Calculated properties

GaAs [P4/nmm] by MS-PBEl => average DOS within approximately ±0.2 eV of the Fermi level 0.266 states/eV per atom, average band velocity magnitude at E_F 4.345 10⁵ m/s